Crystal & Case & Theory & Remark & Core-level Ga 2p3/2 binding energy (from the vacuum level of the adsorbate-free surface, calibrated to one measured line) [eV] \\
\hline
GaN(10-10) (clean surface) & surface Ga atom (bonded to 3 N, and to Cl of the adsorbate; 0.2 Å below the adsorbate-free surface's top heavy atom; one of 3 alike) beside reacted Si2Cl6 (split into Cl4Si2 (on Ga and N) and 2 × Cl (on Ga)), surface coverage 1.01 nm⁻² & r2SCAN ΔSCF on r2SCAN+rVV10 geometries & its lab check passed, but had no case like this; its calibration, in a metal, may not carry over; other products may be lower & 1122.02 \\